Calculated properties

## Ga2SbBi (P-4m2)
PET-OMAD-S (machine-learned potential) results
bulk modulus: 43 GPa